## Ru2Co2Cu3Al7 (space group P4mm), at 12 GPa
PBE results
magnetic moment: 0.00 μB per atom

## barium copper sulfur fluoride (space group P4/nmm)
WC results
volume: 18.5 Å³ per atom

## MnCoS (space group F-43m), at 6 GPa
SCAN results
density of states within about 0.2 eV of the Fermi level: 0.599 states/eV per atom
mean Fermi velocity: 2.740 10⁵ m/s
spin polarisation near the Fermi level: 100 %
largest spin moment on one atom: 3.555 μB

## HfWTi2O8 (space group P-4m2), +3% biaxial strain in the (110) plane
PBEsol results
largest spin moment on one atom: 0.492 μB

## In3As2Sb (space group I-4m2)
PBEsol results
elastic constant C44: 30.38 GPa
Poisson's ratio (Hill average): 0.301
Vickers hardness (empirical estimate): 3.531 GPa
longitudinal speed of sound in a polycrystal: 3.818 km/s
transverse speed of sound in a polycrystal: 2.038 km/s
elastic Debye temperature: 217.5 K

## TaBSi2 (space group P3m1)
PBEsol results
formation energy: 0.04 eV per atom

## ordered Ge0.5Si0.5O2 (space group Cmmm), +0.75% biaxial strain in the (001) plane
rigid-ion Morse (force field) results
energy relative to the unstrained cell: 1.414 meV/atom
mean in-plane stress, positive in tension: 3.351 GPa

## PtPb4 (space group Ccce)
revTPSS results
density of states within about 0.4 eV of the Fermi level: 0.423 states/eV per atom